Simulation summary

Formula; Space group; Case; Method; Calculated band gap [eV]; lab value
KTaO3; #221; biaxially strained by -3.6% in the (001) plane, cell otherwise fixed; HSE06@PBE; 4.05; unstrained KTaO3 (cubic perovskite, Pm-3m): band gap = 3.62 eV (286 K, second of two analyses of same data, Faraday effect)